When CaZnAl2 (space group Cmcm) is calculated with r²SCAN, the net magnetization is 0.0 μB per atom.
We ran r²SCAN on NaCl-type LiH and found that its net magnetization is 0.0 μB per atom.
When Cs3ScBr6 (space group P2_1/c) is calculated with r²SCAN+rVV10, the net magnetization is 0.0 μB per atom.
We ran r²SCAN on LaAuTe (space group Pnma) and found that its net magnetization is 0.0 μB per atom.
When Rh7Si6Te8 (space group P21/c) is calculated with r²SCAN+rVV10, the net magnetization is 0.0 μB per atom.
When Sr2As2O7 (space group C2/m) is calculated with r²SCAN, the net magnetization is 0.0 μB per atom.
When LaAg3O6 (space group C2/m) is calculated with r²SCAN+rVV10, the net magnetization is 0.0 μB per atom.
We ran r²SCAN+rVV10 on TiTa2O7 (space group I-4m2) and found that its net magnetization is 0.0 μB per atom.